{"formula": "Al/V co-substituted Pca2₁ HfO2 (Al on 3.12% of cation sites, V on 3.12% of cation sites)", "case": "stress-free, single Hf30AlVO64 special quasirandom structure, collective polarization reversal through the Pbcm intermediate with oxygen crossing the cation planes", "xc": "DFT-PBEsol", "remark": "the same calculation in r2SCAN+rVV10 missed its lab check; real films switch at far lower fields", "intrinsic coercive field for forward switching, from the steepest slope of the energy path [MV/cm]": 15.6, "intrinsic Ec from the steepest slope of the path (backward) [MV/cm]": 15.8}
{"formula": "Ge/Ce co-substituted Pca2₁ ZrO2 (Ge on 3.12% of cation sites, Ce on 3.12% of cation sites)", "case": "stress-free, single Zr30GeCeO64 special quasirandom structure, collective polarization reversal through the Pbcm intermediate with oxygen crossing the cation planes", "xc": "DFT-PBEsol", "remark": "the same calculation in r2SCAN+rVV10 missed its lab check; real films switch at far lower fields", "intrinsic coercive field for forward switching, from the steepest slope of the energy path [MV/cm]": 14.1, "intrinsic Ec from the steepest slope of the path (backward) [MV/cm]": 14.4}
{"formula": "polar orthorhombic ZrO2 (space group 29) with a cation-site Ce fraction of 12.5%", "case": "(111) film, -2% biaxial strain, Zr28Ce4O64 SQS cell, homogeneous polarization switching with polar and spacer layers interchanged", "xc": "DFT-PBEsol", "remark": "the same calculation in r2SCAN+rVV10 missed its lab check; real films switch at far lower fields", "intrinsic coercive field for forward switching, from the steepest slope of the energy path [MV/cm]": 4.1, "intrinsic Ec from the steepest slope of the path (backward) [MV/cm]": 4.9}
{"formula": "AlN (wurtzite), In content 8.33% and Y content 8.33% of cation sites", "case": "zero pressure, single Al40In4Y4N48 SQS realization, uniform (no nucleation or domain walls) switching through the layered hexagonal structure", "xc": "DFT (r2SCAN)", "remark": "the same calculation in r2SCAN+rVV10 missed its lab check; real films switch at far lower fields", "intrinsic coercive field for forward switching, from the steepest slope of the energy path [MV/cm]": 32.6, "intrinsic Ec from the steepest slope of the path (backward) [MV/cm]": 31.2}
{"formula": "Pca2₁ Hf0.5Zr0.5O2 with 6.25% Ca on cation sites, compensated by vacancies on 3.12% of O sites", "case": "(001) film, -2% biaxial strain, Hf15Zr15Ca2O62 SQS cell, homogeneous polarization switching with polar and spacer layers interchanged", "xc": "DFT (r2SCAN)", "remark": "the same calculation in r2SCAN+rVV10 missed its lab check; real films switch at far lower fields", "intrinsic coercive field for forward switching, from the steepest slope of the energy path [MV/cm]": 8.0, "intrinsic Ec from the steepest slope of the path (backward) [MV/cm]": 3.1}
{"formula": "polar orthorhombic (Pca21) Hf0.75Zr0.25O2 with Gd on 12.5% of the cation sites and compensating vacancies on 3.12% of the O sites", "case": "stress-free, one quasi-random Hf21Zr7Gd4O62 cell, uniform polarization reversal with the polar and spacer layers swapping roles", "xc": "DFT (LDA)", "remark": "the same calculation in r2SCAN+rVV10 missed its lab check; includes an atom's hop to another site; real films switch at far lower fields", "intrinsic coercive field for forward switching, from the steepest slope of the energy path [MV/cm]": 11.6, "intrinsic Ec from the steepest slope of the path (backward) [MV/cm]": 2.7}
{"formula": "Pca2₁ ZrO2 with 12.5% Sc on cation sites, compensated by vacancies on 3.12% of O sites", "case": "(001) epitaxial film, biaxial strain of +2%, alloy modelled by one Zr28Sc4O62 SQS, spatially uniform switching by oxygen transit through the metal planes, via Pbcm", "xc": "DFT (LDA)", "remark": "the same calculation in r2SCAN+rVV10 missed its lab check; the polar phase is strongly distorted; real films switch at far lower fields", "intrinsic coercive field for forward switching, from the steepest slope of the energy path [MV/cm]": 16.8, "intrinsic Ec from the steepest slope of the path (backward) [MV/cm]": 16.5}
{"formula": "wurtzite GaN with Be on 12.5% of the cation sites and Hf on 12.5% of the cation sites", "case": "stress-free, one quasi-random Ga36Be6Hf6N48 cell, uniform polarization reversal through the layered hexagonal structure", "xc": "DFT (r2SCAN)", "remark": "the same calculation in r2SCAN+rVV10 missed its lab check; real films switch at far lower fields", "intrinsic coercive field for forward switching, from the steepest slope of the energy path [MV/cm]": 27.3, "intrinsic Ec from the steepest slope of the path (backward) [MV/cm]": 27.1}
{"formula": "Pca2₁ Hf0.25Zr0.75O2 with 3.12% Mg on cation sites, compensated by vacancies on 1.56% of O sites", "case": "σ = 0, Zr24Hf7MgO63 SQS (one configuration), homogeneous P reversal through P4_2/nmc", "xc": "DFT (r2SCAN)", "remark": "the same calculation in r2SCAN+rVV10 missed its lab check; real films switch at far lower fields", "intrinsic coercive field for forward switching, from the steepest slope of the energy path [MV/cm]": 10.1, "intrinsic Ec from the steepest slope of the path (backward) [MV/cm]": 8.1}
{"formula": "polar orthorhombic (Pca21) ZrO2 with Y on 3.12% of the cation sites, Gd on 3.12% of the cation sites and compensating vacancies on 1.56% of the O sites", "case": "stress-free, one quasi-random Zr30YGdO63 cell, uniform polarization reversal with the polar and spacer layers swapping roles", "xc": "DFT (LDA)", "remark": "the same calculation in r2SCAN+rVV10 missed its lab check; real films switch at far lower fields", "intrinsic coercive field for forward switching, from the steepest slope of the energy path [MV/cm]": 8.4, "intrinsic Ec from the steepest slope of the path (backward) [MV/cm]": 6.8}
{"formula": "GaN (wurtzite), Ca content 8.33% and Zr content 8.33% of cation sites", "case": "ε = -2% (biaxial), (0001) film, Ga40Ca4Zr4N48 SQS supercell, collective wurtzite-to-wurtzite inversion via the layered-hexagonal geometry", "xc": "DFT-PBEsol", "remark": "the same calculation in r2SCAN+rVV10 missed its lab check; real films switch at far lower fields", "intrinsic coercive field for forward switching, from the steepest slope of the energy path [MV/cm]": 41.5, "intrinsic Ec from the steepest slope of the path (backward) [MV/cm]": 40.6}
{"formula": "wurtzite ZnO:La with 8.33% cation-site substitution and 4.17% of cation sites vacant for charge compensation", "case": "zero pressure, single Zn42La4O48 SQS realization, uniform (no nucleation or domain walls) switching through the layered hexagonal structure", "xc": "DFT-PBEsol", "remark": "the same calculation in r2SCAN+rVV10 missed its lab check; real films switch at far lower fields", "intrinsic coercive field for forward switching, from the steepest slope of the energy path [MV/cm]": 14.1, "intrinsic Ec from the steepest slope of the path (backward) [MV/cm]": 13.2}
{"formula": "Sr/W co-substituted Pca2₁ HfO2 (Sr on 3.12% of cation sites, W on 3.12% of cation sites)", "case": "stress-free, single Hf30SrWO64 special quasirandom structure, collective polarization reversal through the Pbcm intermediate with oxygen crossing the cation planes", "xc": "r2SCAN+rVV10", "remark": "this method missed its lab check; real films switch at far lower fields", "intrinsic coercive field for forward switching, from the steepest slope of the energy path [MV/cm]": 17.7, "intrinsic Ec from the steepest slope of the path (backward) [MV/cm]": 19.5}
{"formula": "Pca2₁ HfO2 with 6.25% Y on cation sites, compensated by vacancies on 1.56% of O sites", "case": "(001) epitaxial film, biaxial strain of -2%, alloy modelled by one Hf30Y2O63 SQS, spatially uniform switching via a tetragonal structure", "xc": "DFT (r2SCAN)", "remark": "the same calculation in r2SCAN+rVV10 missed its lab check; real films switch at far lower fields", "intrinsic coercive field for forward switching, from the steepest slope of the energy path [MV/cm]": 15.9, "intrinsic Ec from the steepest slope of the path (backward) [MV/cm]": 11.1}
{"formula": "polar orthorhombic (Pca21) HfO2 with Sr on 6.25% of the cation sites and W on 6.25% of the cation sites", "case": "stress-free, one quasi-random Hf28Sr2W2O64 cell, uniform polarization reversal with oxygen crossing the cation planes, through Pbcm", "xc": "DFT (r2SCAN)", "remark": "the same calculation in r2SCAN+rVV10 missed its lab check; real films switch at far lower fields", "intrinsic coercive field for forward switching, from the steepest slope of the energy path [MV/cm]": 18.8, "intrinsic Ec from the steepest slope of the path (backward) [MV/cm]": 17.9}
{"formula": "polar orthorhombic (Pca21) HfO2 with Ti on 12.5% of the cation sites", "case": "(111) film at 0% biaxial strain, one quasi-random Hf28Ti4O64 cell, uniform polarization reversal through the tetragonal structure", "xc": "DFT (r2SCAN)", "remark": "the same calculation in r2SCAN+rVV10 missed its lab check; the tetragonal structure is distorted; real films switch at far lower fields", "intrinsic coercive field for forward switching, from the steepest slope of the energy path [MV/cm]": 21.3, "intrinsic Ec from the steepest slope of the path (backward) [MV/cm]": 9.6}